Relaxed structures from a DFT study of a Si vacancy near the interface of SiO2 on Si(111)

They can include metastable forms and reference structures, such as a clean host or a free molecule. Learned potentials proposed many of the starting structures, and made any amorphous part.

A periodic cell (H6O85Si181, charge -4), relaxed in r2SCAN:
272
Lattice="11.5491 0 0 0 13.3358 0 -0.2515 0.7446 30.4363" pbc="T T T"
Si 9.565 3.59 0.607
Si 7.642 0.178 0.699
Si 1.84 10.319 0.69
Si 9.589 10.264 0.703
Si 5.585 10.353 0.722
Si 0.031 0.206 0.801
Si 3.776 0.347 0.788
Si 1.967 3.436 0.773
Si 0.03 6.911 0.766
Si 3.747 6.941 0.763
Si 5.672 3.589 0.856
Si 7.612 6.856 0.87
Si 7.654 2.451 1.424
Si 7.574 9.178 1.364
Si 11.493 2.455 1.487
Si 1.892 5.711 1.506
Si 9.61 5.793 1.498
Si 3.708 9.169 1.519
Si 11.5 9.154 1.514
Si 9.598 12.475 1.521
Si 5.65 5.82 1.599
Si 5.682 12.543 1.55
Si 1.978 12.452 1.684
Si 3.825 2.464 1.778
Si 7.668 2.485 3.814
Si 7.547 9.198 3.774
Si 0.052 2.343 3.869
Si 1.849 5.774 3.871
Si 9.592 5.781 3.859
Si 5.637 5.925 3.931
Si 11.425 9.18 3.876
Si 3.564 9.432 3.857
Si 9.621 12.432 3.882
Si 5.426 12.486 3.9
Si 3.803 2.489 4.077
Si 2.808 11.943 4.288
Si 9.592 1.346 4.609
Si 5.763 1.353 4.649
Si 11.505 4.606 4.644
Si 7.611 4.739 4.599
Si 1.806 8.035 4.585
Si 9.487 8.05 4.585
Si 5.543 8.222 4.588
Si 0.179 11.406 4.603
Si 7.53 11.433 4.564
Si 2.009 1.095 4.678
Si 3.77 4.736 4.72
Si 3.601 11.474 6.755
Si 1.81 8.072 6.948
Si 7.548 11.377 6.932
Si 11.424 11.365 6.947
Si 1.833 1.377 7.012
Si 5.689 1.371 7.002
Si 9.537 1.374 6.975
Si 7.606 4.74 6.961
Si 11.461 4.714 6.993
Si 5.639 8.127 6.951
Si 9.499 8.067 6.958
Si 3.751 4.739 7.051
Si 9.522 3.608 7.746
Si 7.56 6.977 7.741
Si 11.441 6.956 7.738
Si 1.806 10.296 7.75
Si 9.487 10.295 7.744
Si 5.542 10.37 7.674
Si 11.449 0.246 7.774
Si 3.746 0.253 7.795
Si 7.608 0.253 7.759
Si 1.821 3.599 7.788
Si 5.697 3.607 7.755
Si 3.736 6.976 7.76
Si 7.61 0.251 10.115
Si 11.433 0.25 10.136
Si 1.836 3.606 10.136
Si 5.713 3.61 10.102
Si 9.534 3.616 10.099
Si 11.462 6.949 10.103
Si 3.754 6.952 10.11
Si 7.587 6.961 10.116
Si 1.801 10.25 10.098
Si 5.647 10.308 10.06
Si 9.514 10.275 10.115
Si 3.762 0.278 10.155
Si 3.787 2.526 10.891
Si 7.632 2.474 10.877
Si 11.445 2.487 10.882
Si 1.84 5.831 10.902
Si 5.668 5.821 10.897
Si 9.535 5.849 10.866
Si 3.744 9.176 10.869
Si 7.577 9.193 10.887
Si 11.428 9.151 10.932
Si 1.823 12.466 10.88
Si 5.685 12.493 10.929
Si 9.508 12.483 10.953
Si -0.084 2.49 13.228
Si 3.812 2.55 13.238
Si 7.658 2.464 13.227
Si 9.568 5.84 13.219
Si 3.754 9.158 13.21
Si 1.814 12.444 13.227
Si 1.865 5.825 13.265
Si 5.676 5.802 13.263
Si 11.428 9.131 13.315
Si 7.616 9.175 13.259
Si 5.694 12.488 13.295
Si 9.49 12.486 13.331
Si 1.887 1.368 13.831
Si 7.657 4.696 13.92
Si 5.688 8.045 13.937
Si 5.719 1.405 14.007
Si -0.061 4.706 14.005
Si 1.858 8.041 14.035
Si 3.759 11.355 14.013
Si 9.575 1.387 14.101
Si 9.492 8.017 14.115
Si 11.421 11.367 14.059
Si 3.763 4.732 14.171
Si 7.58 11.351 14.174
Si 1.942 1.341 16.115
Si 7.705 4.655 16.239
Si 5.699 8.034 16.256
Si 5.731 1.409 16.35
Si -0.012 4.701 16.356
Si 1.893 8.036 16.395
Si 3.744 11.334 16.362
Si 11.38 11.357 16.418
Si 9.62 1.403 16.494
Si 9.474 7.943 16.516
Si 3.781 4.731 16.618
Si 7.55 11.323 16.599
Si 0.084 13.614 17.049
Si 3.819 13.576 17.018
Si 1.829 3.445 17.135
Si 5.811 3.635 17.139
Si -0.033 6.921 17.146
Si 1.774 10.268 17.086
Si 9.63 3.667 17.224
Si 7.456 6.783 17.151
Si 7.626 13.635 17.152
Si 3.862 7.04 17.296
Si 5.564 10.144 17.267
Si 9.498 10.161 17.293
H 3.78 13.606 18.5
O 1.549 2.991 18.734
O 6.929 6.465 18.726
O 1.672 10.301 18.734
O 0.55 13.777 18.651
O 7.446 0.517 18.795
O 6.148 3.861 18.765
O 9.753 3.882 18.884
O 4.149 7.419 18.922
O 5.262 9.837 18.902
O 9.565 9.962 18.961
Si 1.211 1.625 19.531
Si 0.173 6.814 19.468
Si 6.578 5.157 19.639
Si 4.554 8.707 19.849
H 1.205 5.831 19.879
O 10.262 6.268 20.042
O 0.613 8.269 20.118
Si 1.632 9.542 20.143
O 7.969 11.666 20.134
Si 9.539 4.811 20.198
Si 8.042 13.275 20.154
O 2.546 1.082 20.277
Si 8.915 10.378 20.372
O 9.564 13.762 20.357
O 7.944 4.884 20.469
O 3.158 9.171 20.538
O 0.15 1.905 20.723
O 5.335 5.353 20.686
O 5.548 8.47 21.145
O 8.014 9.224 21.06
O 1.132 10.622 21.238
Si 10.667 0.885 21.432
O 10.061 10.728 21.443
O 7.224 13.826 21.406
O 10.159 4.161 21.532
O 4.778 1.394 21.558
Si 3.178 1.46 21.701
Si 6.734 9.137 22.047
Si -0.1 11.283 22.022
O -0.114 12.898 21.95
O 2.737 2.962 22.139
Si 5.221 5.492 22.289
Si 6.048 0.876 22.397
O 10.036 1.77 22.647
O 1.427 6.83 22.598
O 6.338 10.605 22.609
O 6.673 6.066 22.691
O 3.975 6.431 22.776
Si 10.449 3.336 22.872
O 2.658 13.776 22.86
H 0.66 7.279 22.957
O 5.139 4.092 23.1
O 0.443 3.41 23.262
O 5.594 12.961 23.283
O 6.613 1.991 23.407
Si 2.01 3.382 23.53
O 7.128 8.381 23.453
Si 2.584 6.343 23.625
O 0.017 10.838 23.56
Si 6.066 11.554 23.885
Si 7.05 6.869 24.026
O 9.71 3.999 24.131
O 2.462 4.806 24.077
Si 6.011 3.261 24.178
Si 2.296 0.703 24.428
O 2.383 2.295 24.666
O 8.448 6.308 24.651
O 0.778 13.603 24.717
O 7.25 4.042 24.826
O 4.839 11.034 24.79
O 2.319 10.882 24.935
O 7.355 11.755 24.857
H 9.894 13.097 24.92
O 2.399 7.143 25.028
Si 0.739 10.577 24.969
Si 8.674 4.742 25.096
O 5.816 6.599 25.062
O 0.611 9.011 25.289
O 5.045 2.843 25.397
O 3.346 13.238 25.357
Si 3.573 11.648 25.589
Si 11.138 13.058 25.684
Si 1.492 7.934 26.115
O 0.039 11.534 26.063
Si 7.551 11.973 26.462
O 9.147 4.631 26.634
Si 5.754 6.265 26.659
O 7.511 13.538 26.847
O 8.956 11.298 26.9
Si 5.108 3.25 26.97
O 5.834 4.702 27.045
O 0.359 7.135 26.972
O 10.984 13.936 27.012
O 7.064 7.032 27.159
O 2.5 8.598 27.189
O 6.367 11.232 27.237
O 3.779 11.419 27.173
O 4.378 6.798 27.275
O 3.648 3.346 27.611
O 5.925 2.114 27.755
O 8.483 2.409 27.781
O 10.641 9.375 27.789
O 1.607 1.789 27.879
O 10.945 3.1 27.865
Si 9.443 3.685 27.935
Si 7.317 1.337 27.995
O 4.912 9.215 28.042
Si 5.035 10.824 28.027
Si 0.025 1.622 28.117
O 9.484 7.051 28.091
Si 10.922 7.791 28.102
Si 3.775 8.075 28.053
Si 9.323 10.278 28.112
O 8.081 9.237 28.237
Si 7.986 7.627 28.317
Si 2.706 2.637 28.721
O 9.232 4.414 29.359
O 0.024 7.621 29.55
O 3.371 7.662 29.535
O 9.466 11.112 29.47
O 5.097 11.369 29.52
O 7.367 14.052 29.469
O 11.243 1.013 29.561
O 3.534 1.575 29.612
O 1.977 3.805 29.589
H 1.532 10.991 29.63
O 7.281 7.222 29.685
H 5.268 4.366 29.805

A periodic cell (H6O85Si181, charge -4), relaxed in r2SCAN:
272
Lattice="11.5491 0 0 0 13.3358 0 -0.2515 0.7446 30.4363" pbc="T T T"
Si 9.561 3.593 0.61
Si 7.647 0.183 0.702
Si 1.84 10.323 0.696
Si 9.588 10.268 0.706
Si 5.585 10.357 0.72
Si 0.034 0.211 0.813
Si 3.781 0.353 0.796
Si 1.967 3.442 0.777
Si 0.031 6.914 0.766
Si 3.747 6.942 0.763
Si 5.672 3.593 0.863
Si 7.612 6.858 0.873
Si 7.653 2.455 1.432
Si 7.572 9.181 1.366
Si 11.492 2.461 1.49
Si 1.892 5.715 1.512
Si 9.611 5.796 1.5
Si 3.708 9.17 1.517
Si 11.499 9.156 1.516
Si 9.6 12.478 1.527
Si 5.649 5.825 1.605
Si 5.687 12.547 1.552
Si 1.985 12.454 1.695
Si 3.824 2.47 1.785
Si 7.665 2.491 3.821
Si 7.544 9.201 3.776
Si 0.049 2.349 3.873
Si 1.847 5.779 3.876
Si 9.59 5.784 3.862
Si 5.633 5.932 3.936
Si 11.421 9.181 3.879
Si 3.558 9.439 3.854
Si 9.618 12.438 3.887
Si 5.423 12.489 3.9
Si 3.803 2.494 4.083
Si 2.783 11.954 4.275
Si 9.589 1.352 4.616
Si 11.503 4.611 4.649
Si 7.607 4.746 4.604
Si 1.803 8.04 4.589
Si 9.483 8.052 4.589
Si 5.537 8.23 4.593
Si 0.172 11.407 4.611
Si 7.527 11.436 4.567
Si 2.006 1.102 4.685
Si 5.761 1.355 4.654
Si 3.767 4.741 4.727
Si 3.593 11.48 6.756
Si 7.544 11.381 6.935
Si 1.83 1.38 7.02
Si 5.685 1.374 7.007
Si 9.534 1.379 6.982
Si 7.601 4.744 6.966
Si 11.457 4.718 6.998
Si 1.806 8.076 6.953
Si 5.635 8.133 6.956
Si 9.494 8.07 6.962
Si 11.42 11.369 6.955
Si 3.748 4.743 7.058
Si 7.555 6.981 7.746
Si 11.437 6.96 7.743
Si 9.481 10.297 7.748
Si 5.536 10.375 7.677
Si 3.742 0.257 7.802
Si 7.604 0.257 7.766
Si 11.445 0.25 7.781
Si 1.817 3.604 7.793
Si 5.693 3.61 7.76
Si 9.518 3.612 7.752
Si 3.732 6.981 7.765
Si 1.803 10.3 7.756
Si 7.605 0.254 10.121
Si 11.428 0.254 10.143
Si 1.831 3.609 10.14
Si 5.71 3.614 10.107
Si 9.529 3.62 10.105
Si 3.749 6.956 10.116
Si 7.582 6.965 10.122
Si 11.456 6.952 10.108
Si 1.796 10.254 10.105
Si 5.642 10.312 10.063
Si 9.509 10.279 10.119
Si 3.758 0.282 10.161
Si 3.784 2.529 10.896
Si 7.628 2.478 10.883
Si 11.44 2.491 10.888
Si 1.835 5.833 10.905
Si 5.663 5.824 10.903
Si 9.53 5.853 10.873
Si 3.741 9.18 10.874
Si 7.571 9.197 10.893
Si 11.422 9.154 10.936
Si 1.819 12.469 10.886
Si 5.68 12.496 10.937
Si 9.503 12.486 10.958
Si -0.089 2.493 13.234
Si 7.654 2.467 13.233
Si 3.808 2.553 13.243
Si 9.562 5.843 13.226
Si 3.751 9.162 13.216
Si 1.809 12.447 13.233
Si 1.859 5.824 13.267
Si 5.672 5.804 13.268
Si 11.421 9.133 13.319
Si 7.61 9.179 13.265
Si 5.688 12.489 13.304
Si 9.484 12.488 13.336
Si 1.883 1.371 13.833
Si 7.651 4.698 13.927
Si 5.684 8.047 13.944
Si 5.715 1.408 14.011
Si -0.067 4.709 14.011
Si 1.854 8.04 14.029
Si 3.751 11.357 14.024
Si 9.572 1.388 14.104
Si 9.487 8.02 14.121
Si 11.415 11.369 14.062
Si 3.758 4.735 14.175
Si 7.576 11.354 14.182
Si 1.939 1.344 16.116
Si 7.699 4.655 16.246
Si 5.697 8.037 16.264
Si 5.727 1.412 16.354
Si -0.019 4.701 16.364
Si 1.896 8.034 16.385
Si 3.736 11.335 16.376
Si 11.375 11.36 16.421
Si 9.619 1.402 16.496
Si 9.466 7.948 16.523
Si 3.776 4.735 16.622
Si 7.548 11.327 16.608
Si 3.815 13.58 17.023
Si 1.827 3.447 17.138
Si 5.804 3.636 17.144
Si -0.033 6.931 17.137
Si 1.763 10.259 17.081
Si 0.084 13.616 17.052
Si 9.623 3.664 17.228
Si 7.451 6.782 17.162
Si 7.623 13.64 17.156
Si 3.861 7.044 17.302
Si 5.562 10.149 17.272
Si 9.498 10.165 17.303
H 3.775 13.616 18.505
O 1.551 2.99 18.736
O 6.92 6.464 18.734
O 1.627 10.245 18.731
O 0.556 13.775 18.652
O 7.444 0.527 18.798
O 6.13 3.863 18.771
O 9.741 3.866 18.889
O 4.133 7.43 18.931
O 5.261 9.842 18.908
O 9.579 9.964 18.974
Si 1.213 1.625 19.533
Si 0.156 6.782 19.452
Si 6.566 5.156 19.647
H 1.158 5.765 19.871
Si 4.558 8.714 19.856
O 10.238 6.261 20.017
O 7.964 11.668 20.123
Si 9.525 4.799 20.2
O 0.694 8.178 20.192
Si 1.631 9.528 20.155
Si 8.041 13.277 20.155
O 2.546 1.084 20.284
Si 8.911 10.383 20.377
O 9.565 13.758 20.356
O 7.932 4.873 20.472
O 3.163 9.184 20.555
O 0.147 1.907 20.719
O 5.326 5.357 20.696
O 8.008 9.227 21.057
O 5.548 8.472 21.151
O 1.106 10.599 21.238
Si 10.668 0.885 21.431
O 7.226 13.826 21.409
O 10.157 4.162 21.532
O 10.043 10.742 21.459
O 4.78 1.396 21.559
Si 3.179 1.466 21.706
H 1.472 7.181 21.806
O -0.106 12.898 21.941
Si -0.11 11.283 22.033
O 2.742 2.97 22.14
Si 6.736 9.14 22.054
Si 5.221 5.503 22.301
Si 6.05 0.883 22.399
O 10.035 1.77 22.643
O 6.338 10.61 22.612
O 6.677 6.073 22.692
O 1.347 6.822 22.689
O 3.977 6.45 22.781
Si 10.451 3.336 22.872
O 2.661 13.783 22.867
O 5.137 4.106 23.116
O 0.446 3.398 23.257
O 5.599 12.968 23.287
O 6.613 2.002 23.403
Si 2.011 3.39 23.531
O 7.13 8.386 23.458
Si 2.574 6.352 23.624
O 0.014 10.858 23.573
Si 6.067 11.56 23.889
Si 7.058 6.872 24.03
O 9.712 3.992 24.135
O 2.455 4.815 24.078
Si 6.015 3.269 24.185
Si 2.3 0.714 24.435
O 2.394 2.306 24.668
O 8.453 6.309 24.656
O 0.779 13.623 24.726
O 7.257 4.045 24.832
O 4.839 11.041 24.792
O 2.318 10.898 24.929
O 7.357 11.756 24.86
H 9.896 13.111 24.929
O 2.407 7.144 25.033
Si 0.739 10.585 24.979
Si 8.682 4.745 25.099
O 5.823 6.6 25.065
O 0.609 9.032 25.321
O 5.055 2.843 25.406
O 3.349 13.247 25.364
Si 3.572 11.655 25.59
Si 11.142 13.072 25.692
Si 1.487 7.933 26.108
O 0.046 11.551 26.073
Si 7.55 11.97 26.466
O 9.157 4.633 26.637
Si 5.76 6.267 26.662
O 8.956 11.298 26.906
O 7.507 13.535 26.854
Si 5.115 3.254 26.977
O 0.358 7.134 26.974
O 10.983 13.947 27.022
O 5.843 4.705 27.052
O 7.068 7.038 27.162
O 2.497 8.589 27.192
O 6.367 11.225 27.238
O 3.778 11.421 27.174
O 4.385 6.797 27.279
O 3.656 3.35 27.621
O 5.929 2.117 27.768
O 8.487 2.41 27.771
O 10.642 9.377 27.801
O 1.611 1.797 27.882
O 10.947 3.105 27.891
Si 9.443 3.687 27.939
Si 7.322 1.339 27.997
Si 5.033 10.824 28.028
Si 0.03 1.626 28.128
O 9.486 7.053 28.103
Si 10.925 7.792 28.103
Si 3.772 8.071 28.053
O 4.906 9.216 28.052
Si 9.324 10.28 28.118
Si 7.988 7.629 28.323
O 8.083 9.24 28.251
Si 2.709 2.643 28.726
O 9.218 4.413 29.363
O 7.381 0.724 29.473
O 3.371 7.654 29.538
O 9.466 11.12 29.475
O 5.098 11.375 29.52
O 11.263 1.008 29.574
O 3.53 1.576 29.621
O 1.981 3.811 29.595
O 0.028 7.622 29.553
H 1.529 11.014 29.636
O 7.279 7.222 29.689
H 5.268 4.369 29.812

A periodic cell (H6O85Si181, charge -4), relaxed in r2SCAN:
272
Lattice="11.5491 0 0 0 13.3358 0 -0.2515 0.7446 30.4363" pbc="T T T"
Si 9.505 3.68 0.574
Si 7.598 0.227 0.672
Si 0.034 6.985 0.748
Si 9.579 10.33 0.688
Si 5.578 10.412 0.721
Si 1.919 3.498 0.789
Si 5.66 3.684 0.817
Si 3.719 7.019 0.764
Si 7.6 6.936 0.865
Si 0.03 0.264 1.024
Si 3.608 0.395 1.08
Si 1.826 10.633 1.251
Si 7.615 2.509 1.395
Si 7.569 9.247 1.362
Si 11.406 2.566 1.458
Si 1.876 5.774 1.508
Si 9.596 5.878 1.479
Si 3.709 9.245 1.544
Si 11.493 9.226 1.504
Si 9.531 12.538 1.504
Si 5.631 12.608 1.524
Si 5.639 5.9 1.589
Si 3.827 2.595 1.776
Si 1.808 12.613 2.713
Si 7.61 2.488 3.789
Si 11.442 2.555 3.819
Si 9.554 5.85 3.839
Si 7.588 9.212 3.771
Si 1.845 5.834 3.87
Si 5.666 5.868 3.922
Si 3.771 9.229 3.889
Si 11.424 9.212 3.856
Si 5.645 12.503 3.872
Si 9.545 12.472 3.853
Si 3.746 2.553 4.051
Si 1.799 1.265 4.379
Si 0.065 11.499 4.415
Si 3.57 11.521 4.439
Si 9.532 1.386 4.589
Si 7.617 4.72 4.588
Si 11.454 4.745 4.648
Si 1.821 8.084 4.593
Si 5.686 8.101 4.638
Si 9.502 8.082 4.596
Si 7.593 11.421 4.606
Si 5.691 1.389 4.652
Si 3.756 4.775 4.736
Si 1.806 1.314 6.815
Si 3.72 11.415 6.84
Si 11.479 11.41 6.815
Si 1.83 8.066 6.95
Si 5.694 1.381 6.995
Si 9.53 1.388 6.952
Si 7.618 4.731 6.953
Si 11.464 4.727 6.989
Si 5.69 8.082 6.989
Si 9.52 8.067 6.963
Si 7.605 11.379 6.958
Si 3.753 4.742 7.054
Si 3.732 0.267 7.718
Si 11.45 0.25 7.717
Si 1.826 3.545 7.699
Si 9.531 3.61 7.743
Si 11.458 6.958 7.748
Si 1.816 10.3 7.697
Si 5.643 10.316 7.722
Si 9.566 10.304 7.707
Si 7.615 0.262 7.755
Si 5.701 3.613 7.751
Si 3.752 6.972 7.772
Si 7.604 6.951 7.768
Si 7.615 0.249 10.108
Si 11.445 0.247 10.092
Si 3.752 0.269 10.099
Si 1.839 3.572 10.069
Si 5.72 3.604 10.095
Si 9.543 3.61 10.095
Si -0.071 6.946 10.106
Si 3.765 6.944 10.116
Si 7.613 6.942 10.133
Si 1.819 10.258 10.063
Si 5.681 10.286 10.088
Si 9.556 10.28 10.085
Si 3.789 2.509 10.855
Si 7.638 2.47 10.873
Si 11.457 2.476 10.859
Si 1.85 5.797 10.868
Si 5.683 5.813 10.898
Si 9.558 5.835 10.878
Si 3.754 9.169 10.859
Si 7.625 9.182 10.877
Si 11.455 9.152 10.917
Si 1.826 12.464 10.859
Si 5.683 12.491 10.901
Si 9.523 12.481 10.926
Si -0.076 2.474 13.208
Si 3.814 2.533 13.209
Si 7.665 2.453 13.222
Si 1.875 5.796 13.238
Si 9.582 5.827 13.228
Si 3.762 9.15 13.201
Si 7.638 9.165 13.249
Si 1.819 12.432 13.211
Si 5.687 5.79 13.259
Si -0.105 9.124 13.301
Si 5.689 12.48 13.274
Si 9.499 12.476 13.308
Si 1.895 1.354 13.809
Si 7.667 4.685 13.917
Si 5.702 8.035 13.921
Si 5.721 1.394 13.988
Si -0.048 4.684 13.996
Si 1.87 8.018 14.005
Si 3.761 11.344 14.005
Si 11.427 11.356 14.044
Si 9.584 1.371 14.086
Si 9.511 8.006 14.114
Si 7.585 11.345 14.146
Si 3.775 4.714 14.151
Si 1.947 1.325 16.093
Si 7.708 4.639 16.236
Si 5.707 8.019 16.244
Si 5.732 1.396 16.332
Si -0.004 4.677 16.35
Si 1.904 8.017 16.362
Si 3.741 11.321 16.358
Si 11.377 11.343 16.405
Si 9.626 1.381 16.481
Si 9.474 7.936 16.523
Si 3.786 4.714 16.597
Si 7.546 11.311 16.572
Si 0.093 13.597 17.033
Si 3.82 13.566 17.007
Si 1.841 3.423 17.124
Si 5.812 3.618 17.128
Si -0.022 6.908 17.116
Si 1.768 10.243 17.061
Si 7.625 13.617 17.133
Si 9.633 3.644 17.209
Si 7.454 6.763 17.157
Si 3.867 7.024 17.277
Si 5.565 10.128 17.253
Si 9.488 10.16 17.295
H 3.773 13.612 18.49
O 0.573 13.75 18.632
O 1.581 2.959 18.722
O 6.912 6.439 18.728
O 1.638 10.238 18.712
O 7.431 0.484 18.775
O 6.13 3.84 18.759
O 9.75 3.849 18.87
O 4.137 7.402 18.91
O 5.269 9.815 18.89
O 9.53 9.997 18.969
Si 0.158 6.77 19.432
Si 1.218 1.6 19.521
Si 6.567 5.127 19.643
Si 4.561 8.686 19.836
H 1.158 5.759 19.876
O 10.238 6.249 19.99
Si 1.634 9.518 20.135
Si 9.532 4.784 20.179
O 0.688 8.175 20.156
O 7.913 11.668 20.199
Si 8.012 13.279 20.156
O 2.526 1.052 20.31
O 9.55 13.726 20.328
Si 8.884 10.388 20.392
O 7.94 4.85 20.458
O 3.165 9.162 20.532
O 0.125 1.896 20.68
O 5.336 5.306 20.709
O 5.549 8.432 21.131
O 8.006 9.21 21.072
O 1.105 10.585 21.222
O 7.205 0.58 21.379
Si 10.655 0.867 21.394
O 10.177 4.153 21.509
O 10.042 10.734 21.452
O 4.738 1.409 21.603
Si 3.136 1.461 21.735
H 1.513 7.175 21.762
O -0.104 12.893 21.914
Si -0.109 11.277 22.016
O 2.691 2.973 22.134
Si 6.725 9.095 22.055
Si 5.22 5.454 22.315
Si 6.031 0.89 22.405
O 10.004 1.746 22.6
O 6.306 10.551 22.626
O 6.68 6.005 22.717
O 1.39 6.961 22.69
Si 10.419 3.307 22.847
O 3.99 6.426 22.779
O 2.598 13.803 22.913
O 5.111 4.073 23.158
O 5.601 12.926 23.227
O 0.4 3.358 23.285
O 6.569 1.966 23.47
Si 1.971 3.4 23.528
O 7.111 8.329 23.456
Si 2.578 6.382 23.612
O 0.016 10.881 23.564
Si 6.055 11.537 23.875
O 2.384 4.846 24.034
Si 7.043 6.823 24.048
O 9.634 3.949 24.084
Si 5.976 3.241 24.247
Si 2.28 0.753 24.492
O 2.39 2.35 24.683
O 8.437 6.268 24.681
O 4.828 11.059 24.801
O 7.349 11.746 24.838
O 7.223 4.007 24.911
O 2.307 10.954 24.929
O 0.773 13.682 24.869
O 2.426 7.146 25.038
Si 0.736 10.604 24.97
H 9.896 13.189 25.04
Si 8.668 4.7 25.11
O 5.81 6.554 25.09
O 0.633 9.045 25.297
O 3.366 13.287 25.382
O 4.996 2.834 25.462
Si 3.568 11.689 25.597
Si 11.135 13.078 25.807
Si 1.5 7.948 26.098
O 0.026 11.534 26.081
Si 7.548 11.974 26.441
O 9.239 4.583 26.617
Si 5.745 6.226 26.691
O 7.515 13.54 26.82
O 8.953 11.303 26.881
Si 5.065 3.208 27.043
O 0.364 7.153 26.961
O 5.781 4.668 27.11
O 7.078 6.96 27.18
O 2.507 8.609 27.181
O 6.363 11.253 27.232
O 3.77 11.44 27.179
O 10.963 13.835 27.215
O 4.385 6.801 27.307
O 8.396 2.446 27.744
O 5.871 2.04 27.794
O 3.649 3.262 27.772
O 10.639 9.389 27.79
O 1.57 1.806 27.89
Si 7.295 1.318 27.98
Si 9.408 3.667 27.963
Si 3.778 8.095 28.049
O 4.918 9.233 28.03
Si 5.033 10.842 28.021
O 10.867 2.996 28.084
O 9.494 7.06 28.102
Si 10.93 7.806 28.09
Si 9.311 10.281 28.091
O 8.072 9.233 28.176
Si 0.03 1.548 28.286
Si 7.989 7.625 28.308
Si 2.628 2.593 28.836
O 9.119 4.474 29.331
O 0.042 7.646 29.538
O 3.364 7.719 29.541
O 9.432 11.116 29.453
O 5.094 11.385 29.516
O 7.387 14.035 29.453
O 1.918 3.835 29.617
O 7.273 7.28 29.688
O -0.073 0.947 29.771
O 3.224 1.48 29.849
H 5.254 4.451 29.769
H 1.599 11.955 30.303
